Relaxed structures from a DFT study of Ru on Ti's site at the prismatic ⟨a⟩ edge dislocation in Ti (P63/mmc)

They can include metastable forms and reference structures, such as a clean host or a free molecule. Learned potentials proposed many of the starting structures, and made any amorphous part.

The defect in the dipole's cell (RuTi647), relaxed in PBEsol with the first 420 atoms held:
648
Lattice="39.0903 0 0 1.3669 30.2865 0 0 0 9.1859" pbc="T T T"
Ti 23.411 1.481 0.001
Ti 20.424 1.571 0.001
Ti 2.349 1.72 0.001
Ti 17.387 1.731 0.001
Ti 5.351 1.794 0.001
Ti 8.366 1.8 0.001
Ti 11.387 1.804 0.001
Ti 14.396 1.802 0.001
Ti 24.913 3.932 0.001
Ti 27.893 3.876 0.001
Ti 21.937 4.013 0.001
Ti 36.849 3.979 0.001
Ti 0.764 4.079 0.001
Ti 18.945 4.115 0.001
Ti 3.854 4.269 0.001
Ti 6.862 4.295 0.001
Ti 9.87 4.295 0.001
Ti 12.877 4.305 0.001
Ti 15.878 4.289 0.001
Ti 26.432 6.398 0.001
Ti 29.382 6.362 0.001
Ti 32.337 6.375 0.001
Ti 35.302 6.436 0.001
Ti 23.477 6.478 0.001
Ti 38.282 6.525 0.001
Ti 2.228 6.642 0.002
Ti 20.506 6.574 0.001
Ti 17.483 6.685 0.001
Ti 5.391 6.898 0.001
Ti 8.375 6.884 0.002
Ti 11.351 6.891 0.001
Ti 14.333 6.92 0.001
Ti 27.943 8.894 0.002
Ti 30.827 8.877 0.002
Ti 33.71 8.913 0.002
Ti 25.071 8.961 0.001
Ti 36.578 9 0.001
Ti 22.211 9.059 0.001
Ti 39.423 9.109 0.001
Ti 19.377 9.171 0.001
Ti 3.113 9.296 0.001
Ti 16.602 9.344 0.001
Ti 5.839 9.607 0.001
Ti 8.523 9.632 0
Ti 11.192 9.638 0.001
Ti 13.875 9.627 0
Ti 29.385 11.42 0.002
Ti 32.224 11.43 0.001
Ti 26.554 11.479 0.002
Ti 35.054 11.508 0.001
Ti 23.729 11.575 0.001
Ti 37.869 11.627 0.001
Ti 20.923 11.703 0.001
Ti 1.561 11.802 0.001
Ti 18.141 11.864 0.001
Ti 4.327 12.024 0.001
Ti 15.372 12.058 0
Ti 7.117 12.158 0
Ti 9.85 12.176 0
Ti 12.583 12.172 0
Ti 25.189 14.102 0.001
Ti 22.401 14.231 0.001
Ti 19.621 14.385 0.001
Ti 2.85 14.49 0
Ti 16.836 14.532 0
Ti 5.649 14.619 0
Ti 14.035 14.642 0
Ti 8.451 14.713 0
Ti 11.234 14.721 0
Ti 23.858 16.759 0.001
Ti 21.082 16.904 0.001
Ti 18.288 17.035 0.001
Ti 15.478 17.134 0
Ti 7.008 17.199 0
Ti 12.66 17.216 0
Ti 9.834 17.254 0
Ti 22.557 19.407 0.001
Ti 19.756 19.527 0.001
Ti 16.933 19.626 0.001
Ti 8.393 19.742 0
Ti 14.098 19.705 0
Ti 11.25 19.751 0
Ti 21.252 21.999 0.001
Ti 18.423 22.095 0.001
Ti 6.919 22.209 0
Ti 9.806 22.24 0
Ti 12.693 22.23 0
Ti 15.567 22.177 0
Ti 17.145 24.63 0.001
Ti 20.098 24.551 0.001
Ti 8.299 24.703 0.001
Ti 11.252 24.716 0.001
Ti 14.201 24.69 0
Ti 21.702 26.948 0.001
Ti 6.763 27.138 0.001
Ti 15.732 27.129 0.001
Ti 18.709 27.059 0.001
Ti 9.754 27.17 0.001
Ti 12.748 27.167 0.001
Ti 23.264 29.322 0.001
Ti 20.234 29.476 0.001
Ti 5.241 29.573 0.001
Ti 8.236 29.614 0.001
Ti 11.249 29.623 0.001
Ti 14.257 29.614 0.001
Ti 17.243 29.571 0.001
Ti 21.884 0.766 2.297
Ti 18.854 0.921 2.297
Ti 3.864 1.004 2.298
Ti 6.856 1.041 2.298
Ti 9.875 1.048 2.298
Ti 12.889 1.037 2.298
Ti 15.872 0.995 2.297
Ti 26.385 3.129 2.298
Ti 23.403 3.187 2.298
Ti 20.412 3.292 2.297
Ti 38.373 3.281 2.298
Ti 2.346 3.454 2.298
Ti 5.339 3.489 2.298
Ti 8.357 3.471 2.298
Ti 11.383 3.473 2.298
Ti 14.395 3.491 2.297
Ti 17.376 3.454 2.297
Ti 24.949 5.619 2.298
Ti 27.9 5.572 2.298
Ti 30.854 5.567 2.298
Ti 33.814 5.604 2.298
Ti 22 5.694 2.297
Ti 36.776 5.669 2.298
Ti 0.678 5.772 2.298
Ti 19.022 5.796 2.297
Ti 3.771 5.925 2.298
Ti 6.843 5.861 2.298
Ti 9.865 5.852 2.298
Ti 12.887 5.869 2.298
Ti 15.95 5.94 2.297
Ti 29.377 8.042 2.298
Ti 23.627 8.146 2.298
Ti 26.494 8.072 2.298
Ti 32.266 8.056 2.298
Ti 35.148 8.111 2.298
Ti 20.787 8.239 2.297
Ti 38.002 8.199 2.298
Ti 1.756 8.311 2.298
Ti 7.156 8.42 2.299
Ti 9.861 8.409 2.297
Ti 12.566 8.43 2.298
Ti 17.958 8.35 2.297
Ti 4.507 8.522 2.297
Ti 15.214 8.545 2.297
Ti 27.948 10.547 2.298
Ti 30.805 10.533 2.298
Ti 25.107 10.613 2.298
Ti 33.66 10.571 2.298
Ti 22.278 10.708 2.297
Ti 36.501 10.655 2.298
Ti 19.467 10.822 2.297
Ti 39.325 10.765 2.298
Ti 3.027 10.933 2.298
Ti 8.491 11.031 2.296
Ti 11.216 11.036 2.297
Ti 16.682 10.976 2.297
Ti 5.783 11.106 2.297
Ti 13.925 11.126 2.296
Ti 26.55 13.103 2.298
Ti 23.738 13.198 2.298
Ti 20.94 13.322 2.297
Ti 1.539 13.408 2.297
Ti 18.159 13.468 2.297
Ti 4.312 13.583 2.297
Ti 15.382 13.616 2.296
Ti 7.101 13.678 2.296
Ti 9.845 13.676 2.296
Ti 12.59 13.691 2.296
Ti 25.184 15.696 2.298
Ti 22.398 15.835 2.297
Ti 19.62 15.993 2.297
Ti 16.836 16.133 2.297
Ti 5.642 16.208 2.297
Ti 14.029 16.231 2.296
Ti 8.444 16.283 2.297
Ti 11.225 16.29 2.296
Ti 21.103 18.517 2.297
Ti 18.306 18.656 2.297
Ti 6.988 18.82 2.297
Ti 12.653 18.835 2.297
Ti 15.484 18.76 2.297
Ti 9.82 18.866 2.297
Ti 19.839 21.173 2.297
Ti 16.987 21.277 2.297
Ti 8.358 21.395 2.297
Ti 11.242 21.402 2.297
Ti 14.12 21.357 2.297
Ti 21.61 23.662 2.297
Ti 15.668 23.847 2.297
Ti 18.626 23.76 2.297
Ti 6.816 23.886 2.297
Ti 9.772 23.919 2.297
Ti 12.721 23.905 2.297
Ti 20.179 26.227 2.297
Ti 17.201 26.312 2.297
Ti 8.265 26.399 2.297
Ti 11.247 26.414 2.297
Ti 14.226 26.38 2.297
Ti 21.695 28.668 2.297
Ti 6.75 28.849 2.297
Ti 15.731 28.833 2.297
Ti 18.706 28.764 2.297
Ti 9.744 28.885 2.297
Ti 12.745 28.879 2.297
Ti 23.411 1.481 4.594
Ti 20.424 1.571 4.594
Ti 2.349 1.72 4.594
Ti 17.387 1.73 4.594
Ti 5.351 1.794 4.594
Ti 8.366 1.8 4.594
Ti 11.387 1.803 4.594
Ti 14.396 1.802 4.594
Ti 24.913 3.932 4.594
Ti 27.893 3.875 4.594
Ti 21.937 4.013 4.594
Ti 36.849 3.979 4.594
Ti 0.764 4.079 4.594
Ti 18.945 4.115 4.594
Ti 3.854 4.269 4.594
Ti 6.862 4.295 4.594
Ti 9.87 4.295 4.594
Ti 12.877 4.305 4.594
Ti 15.878 4.289 4.594
Ti 26.432 6.398 4.594
Ti 29.382 6.362 4.594
Ti 32.337 6.375 4.594
Ti 35.302 6.436 4.594
Ti 23.477 6.478 4.594
Ti 38.282 6.525 4.594
Ti 2.228 6.642 4.595
Ti 20.506 6.574 4.594
Ti 17.483 6.685 4.594
Ti 5.39 6.898 4.594
Ti 8.375 6.884 4.595
Ti 11.351 6.89 4.594
Ti 14.332 6.92 4.594
Ti 27.943 8.894 4.594
Ti 30.827 8.877 4.595
Ti 33.71 8.913 4.595
Ti 25.071 8.961 4.594
Ti 36.578 9 4.594
Ti 22.211 9.059 4.594
Ti 39.423 9.109 4.594
Ti 19.377 9.171 4.594
Ti 3.113 9.296 4.594
Ti 16.602 9.344 4.594
Ti 5.839 9.607 4.594
Ti 8.523 9.632 4.593
Ti 11.192 9.638 4.594
Ti 13.875 9.628 4.593
Ti 29.385 11.419 4.595
Ti 32.224 11.43 4.594
Ti 26.554 11.479 4.594
Ti 35.054 11.508 4.594
Ti 23.729 11.575 4.594
Ti 37.869 11.626 4.594
Ti 20.923 11.703 4.594
Ti 1.561 11.802 4.594
Ti 18.142 11.864 4.594
Ti 4.327 12.024 4.593
Ti 15.372 12.058 4.593
Ti 7.117 12.158 4.593
Ti 9.85 12.176 4.593
Ti 12.583 12.172 4.593
Ti 25.189 14.102 4.594
Ti 22.401 14.23 4.594
Ti 19.621 14.385 4.594
Ti 2.85 14.49 4.593
Ti 16.836 14.532 4.593
Ti 5.649 14.619 4.593
Ti 14.035 14.642 4.593
Ti 8.451 14.714 4.593
Ti 11.234 14.721 4.593
Ti 23.858 16.759 4.594
Ti 21.082 16.904 4.594
Ti 18.288 17.035 4.594
Ti 15.478 17.134 4.593
Ti 7.008 17.199 4.593
Ti 12.66 17.216 4.593
Ti 9.834 17.254 4.593
Ti 22.557 19.407 4.594
Ti 19.756 19.527 4.594
Ti 16.933 19.626 4.593
Ti 8.393 19.742 4.593
Ti 14.098 19.705 4.593
Ti 11.25 19.751 4.593
Ti 21.252 21.999 4.594
Ti 18.423 22.095 4.593
Ti 6.919 22.209 4.593
Ti 9.806 22.24 4.593
Ti 12.693 22.23 4.593
Ti 15.567 22.177 4.593
Ti 17.145 24.63 4.593
Ti 20.098 24.551 4.594
Ti 8.299 24.703 4.593
Ti 11.252 24.716 4.593
Ti 14.201 24.69 4.593
Ti 21.702 26.948 4.594
Ti 6.763 27.138 4.594
Ti 15.732 27.129 4.594
Ti 18.709 27.059 4.594
Ti 9.754 27.17 4.594
Ti 12.748 27.167 4.594
Ti 23.264 29.322 4.594
Ti 20.234 29.476 4.594
Ti 5.241 29.573 4.594
Ti 8.236 29.614 4.594
Ti 11.249 29.623 4.594
Ti 14.257 29.615 4.594
Ti 17.243 29.571 4.594
Ti 21.884 0.766 6.89
Ti 18.854 0.92 6.89
Ti 3.864 1.004 6.89
Ti 6.856 1.041 6.891
Ti 9.875 1.048 6.891
Ti 12.889 1.037 6.89
Ti 15.872 0.995 6.89
Ti 26.385 3.129 6.891
Ti 23.403 3.187 6.89
Ti 20.412 3.292 6.89
Ti 38.373 3.281 6.891
Ti 2.346 3.454 6.891
Ti 5.339 3.489 6.891
Ti 8.357 3.471 6.891
Ti 11.383 3.473 6.891
Ti 14.395 3.491 6.89
Ti 17.376 3.454 6.89
Ti 24.949 5.619 6.891
Ti 27.901 5.572 6.891
Ti 30.854 5.567 6.891
Ti 33.814 5.604 6.891
Ti 22 5.694 6.89
Ti 36.776 5.669 6.891
Ti 0.678 5.773 6.891
Ti 19.022 5.796 6.89
Ti 3.771 5.925 6.891
Ti 6.843 5.861 6.89
Ti 9.865 5.852 6.891
Ti 12.887 5.869 6.891
Ti 15.95 5.94 6.89
Ti 29.377 8.042 6.891
Ti 23.627 8.146 6.891
Ti 26.494 8.072 6.891
Ti 32.266 8.056 6.891
Ti 35.148 8.111 6.891
Ti 20.787 8.239 6.89
Ti 38.002 8.199 6.891
Ti 1.756 8.311 6.891
Ti 7.156 8.42 6.893
Ti 9.861 8.409 6.89
Ti 12.566 8.43 6.89
Ti 17.958 8.35 6.89
Ti 4.507 8.522 6.89
Ti 15.214 8.545 6.89
Ti 27.948 10.547 6.891
Ti 30.805 10.533 6.891
Ti 25.107 10.613 6.891
Ti 33.66 10.571 6.891
Ti 22.278 10.708 6.89
Ti 36.501 10.655 6.891
Ti 19.467 10.822 6.89
Ti 39.325 10.765 6.891
Ti 3.027 10.933 6.891
Ti 8.491 11.031 6.889
Ti 11.216 11.037 6.89
Ti 16.682 10.977 6.89
Ti 5.783 11.106 6.89
Ti 13.925 11.126 6.889
Ti 26.55 13.103 6.891
Ti 23.738 13.198 6.891
Ti 20.94 13.322 6.89
Ti 1.539 13.408 6.89
Ti 18.159 13.468 6.89
Ti 4.312 13.583 6.89
Ti 15.382 13.616 6.889
Ti 7.101 13.678 6.889
Ti 9.845 13.676 6.89
Ti 12.59 13.691 6.889
Ti 25.184 15.696 6.891
Ti 22.398 15.835 6.89
Ti 19.62 15.993 6.89
Ti 16.835 16.133 6.89
Ti 5.642 16.209 6.89
Ti 14.029 16.231 6.89
Ti 8.444 16.283 6.89
Ti 11.226 16.29 6.89
Ti 21.103 18.517 6.89
Ti 18.306 18.656 6.89
Ti 6.988 18.82 6.89
Ti 12.653 18.835 6.89
Ti 15.484 18.76 6.89
Ti 9.82 18.866 6.89
Ti 19.839 21.173 6.89
Ti 16.987 21.277 6.89
Ti 8.358 21.395 6.89
Ti 11.242 21.402 6.89
Ti 14.12 21.357 6.89
Ti 21.61 23.662 6.89
Ti 15.668 23.847 6.89
Ti 18.626 23.76 6.89
Ti 6.816 23.886 6.89
Ti 9.772 23.919 6.89
Ti 12.721 23.905 6.89
Ti 20.179 26.227 6.89
Ti 17.201 26.312 6.89
Ti 8.265 26.399 6.89
Ti 11.247 26.414 6.89
Ti 14.226 26.38 6.89
Ti 21.695 28.668 6.89
Ti 6.75 28.849 6.89
Ti 15.731 28.832 6.89
Ti 18.706 28.764 6.89
Ti 9.744 28.885 6.89
Ti 12.745 28.879 6.89
Ti 29.387 1.39 0.007
Ti 32.386 1.414 0.003
Ti 38.382 1.556 0.008
Ti 33.86 3.91 0.01
Ti 27.995 14.014 0.003
Ti 30.798 13.99 0.003
Ti 36.376 14.153 0.005
Ti 26.634 16.623 0.004
Ti 29.412 16.576 -0.001
Ti 32.164 16.621 0.003
Ti 1.382 16.977 0.01
Ti 28.063 19.158 0.006
Ti 30.78 19.229 0.027
Ti 5.545 19.676 0.005
Ti 26.745 21.753 0.007
Ti 29.372 21.839 0.007
Ti 24.049 21.88 0
Ti 1.176 22.035 0.034
Ti 23.101 24.449 0.003
Ti 26.271 24.354 0.002
Ti 5.349 24.652 0.008
Ti 30.803 26.758 0.049
Ti 33.803 26.813 0.007
Ti 39.837 26.95 0.034
Ti 26.255 29.246 0.006
Ti 29.263 29.21 0.013
Ti 36.198 19.314 0.059
Ti 32.028 21.884 0.084
Ti 35.287 29.27 0.053
Ti 35.533 24.438 0.261
Ti 30.888 0.641 2.298
Ti 24.878 0.685 2.297
Ti 27.866 0.654 2.298
Ti 33.906 0.734 2.297
Ti 36.895 0.767 2.298
Ti 0.872 0.925 2.298
Ti 29.381 3.11 2.298
Ti 32.353 3.13 2.298
Ti 35.379 3.181 2.298
Ti 29.377 13.044 2.298
Ti 32.207 13.048 2.297
Ti 35.03 13.13 2.297
Ti 37.841 13.253 2.298
Ti 27.989 15.597 2.298
Ti 30.787 15.563 2.298
Ti 33.575 15.607 2.297
Ti 36.368 15.75 2.297
Ti 39.144 15.913 2.297
Ti 2.842 16.083 2.297
Ti 29.414 18.092 2.297
Ti 32.173 18.123 2.297
Ti 26.637 18.16 2.298
Ti 34.855 18.213 2.297
Ti 23.872 18.337 2.297
Ti 37.671 18.416 2.297
Ti 1.345 18.611 2.297
Ti 4.152 18.721 2.297
Ti 28.075 20.617 2.299
Ti 33.43 20.605 2.297
Ti 30.739 20.683 2.296
Ti 25.378 20.831 2.297
Ti 22.645 21.052 2.297
Ti 35.992 21.056 2.297
Ti 38.812 21.057 2.297
Ti 2.619 21.215 2.297
Ti 5.478 21.336 2.297
Ti 33.774 23.337 2.298
Ti 27.826 23.36 2.298
Ti 24.686 23.544 2.298
Ti 30.792 23.457 2.299
Ti 37.172 23.469 2.297
Ti 3.854 23.803 2.297
Ti 40.011 23.752 2.297
Ti 32.335 25.862 2.297
Ti 26.239 25.993 2.298
Ti 29.222 25.967 2.297
Ti 23.176 26.123 2.297
Ti 38.252 26.1 2.297
Ti 35.317 26.221 2.298
Ti 2.311 26.251 2.297
Ti 5.278 26.35 2.297
Ti 24.723 28.515 2.297
Ti 27.738 28.46 2.297
Ti 30.796 28.474 2.298
Ti 33.695 28.505 2.298
Ti 36.879 28.546 2.297
Ti 39.841 28.709 2.297
Ti 3.754 28.783 2.297
Ti 35.535 24.438 4.334
Ti 36.198 19.314 4.535
Ti 32.027 21.883 4.513
Ti 30.804 26.757 4.546
Ti 35.287 29.27 4.543
Ti 26.396 1.411 4.6
Ti 29.388 1.39 4.588
Ti 32.386 1.414 4.592
Ti 35.38 1.472 4.603
Ti 38.382 1.556 4.587
Ti 30.872 3.869 4.602
Ti 33.86 3.91 4.585
Ti 27.995 14.013 4.593
Ti 30.798 13.99 4.593
Ti 33.584 14.039 4.597
Ti 36.376 14.153 4.59
Ti 39.159 14.314 4.596
Ti 26.634 16.623 4.592
Ti 29.412 16.576 4.596
Ti 32.164 16.621 4.591
Ti 34.904 16.679 4.598
Ti 37.677 16.82 4.597
Ti 1.382 16.977 4.584
Ti 4.188 17.099 4.596
Ti 28.063 19.159 4.591
Ti 30.78 19.227 4.566
Ti 25.328 19.257 4.599
Ti 38.989 19.441 4.608
Ti 2.71 19.581 4.603
Ti 5.545 19.676 4.588
Ti 26.745 21.753 4.583
Ti 29.372 21.839 4.587
Ti 24.049 21.88 4.595
Ti 37.446 21.886 4.637
Ti 1.176 22.035 4.56
Ti 4.036 22.135 4.595
Ti 23.101 24.449 4.592
Ti 26.271 24.353 4.594
Ti 29.378 24.401 4.613
Ti 38.522 24.447 4.632
Ti 2.404 24.57 4.612
Ti 5.349 24.652 4.586
Ti 24.753 26.781 4.599
Ti 27.77 26.773 4.605
Ti 33.803 26.813 4.589
Ti 39.837 26.95 4.561
Ti 3.771 27.074 4.602
Ti 26.255 29.246 4.588
Ti 29.263 29.21 4.582
Ti 32.269 29.229 4.641
Ti 38.28 29.329 4.62
Ti 2.228 29.468 4.603
Ti 33.505 19.326 4.673
Ti 36.787 26.824 4.671
Ti 34.727 22.028 4.76
Ti 32.607 24.376 4.784
Ti 27.892 0.642 6.891
Ti 24.871 0.679 6.891
Ti 30.888 0.681 6.891
Ti 33.888 0.665 6.891
Ti 36.919 0.781 6.89
Ti 0.853 0.929 6.89
Ti 29.369 3.1 6.891
Ti 32.391 3.126 6.891
Ti 35.358 3.186 6.891
Ti 29.377 13.044 6.891
Ti 32.207 13.048 6.891
Ti 35.031 13.133 6.891
Ti 37.837 13.254 6.89
Ti 27.984 15.59 6.891
Ti 30.791 15.559 6.891
Ti 33.571 15.62 6.89
Ti 36.366 15.734 6.89
Ti 39.151 15.924 6.89
Ti 2.835 16.084 6.89
Ti 29.41 18.084 6.891
Ti 32.127 18.117 6.89
Ti 26.639 18.151 6.891
Ti 34.908 18.216 6.89
Ti 23.87 18.34 6.89
Ti 37.638 18.415 6.89
Ti 1.349 18.576 6.89
Ti 4.164 18.732 6.89
Ti 28.061 20.602 6.892
Ti 30.696 20.57 6.888
Ti 25.385 20.85 6.89
Ti 36.043 20.797 6.89
Ti 22.645 21.05 6.89
Ti 33.248 20.976 6.891
Ti 38.875 21.103 6.89
Ti 2.591 21.248 6.89
Ti 5.475 21.324 6.89
Ti 27.836 23.345 6.891
Ti 30.827 23.293 6.89
Ru 33.868 23.36 6.89
Ti 36.801 23.506 6.89
Ti 24.682 23.554 6.891
Ti 39.974 23.662 6.89
Ti 3.882 23.812 6.89
Ti 35.061 25.737 6.89
Ti 26.26 25.978 6.891
Ti 29.28 25.969 6.89
Ti 23.173 26.122 6.89
Ti 32.216 26.087 6.89
Ti 38.375 26.12 6.89
Ti 2.258 26.266 6.89
Ti 5.274 26.336 6.89
Ti 30.716 28.448 6.891
Ti 24.734 28.515 6.89
Ti 27.729 28.483 6.89
Ti 33.856 28.467 6.891
Ti 36.729 28.543 6.891
Ti 39.824 28.646 6.891
Ti 3.771 28.789 6.89
Ti 34.727 22.028 9.022
Ti 32.606 24.376 8.997
Ti 33.505 19.326 9.107
Ti 37.447 21.886 9.143
Ti 38.522 24.448 9.148
Ti 36.788 26.824 9.11
Ti 32.269 29.229 9.14
Ti 26.396 1.411 9.182
Ti 35.38 1.472 9.178
Ti 30.872 3.869 9.179
Ti 33.584 14.04 9.184
Ti 39.159 14.315 9.185
Ti 34.904 16.679 9.183
Ti 37.677 16.82 9.184
Ti 4.188 17.099 9.184
Ti 25.328 19.257 9.182
Ti 38.989 19.441 9.172
Ti 2.71 19.581 9.177
Ti 4.036 22.135 9.184
Ti 29.379 24.401 9.168
Ti 2.404 24.57 9.168
Ti 24.753 26.781 9.182
Ti 27.77 26.773 9.176
Ti 3.77 27.074 9.179
Ti 38.28 29.329 9.161
Ti 2.228 29.468 9.178
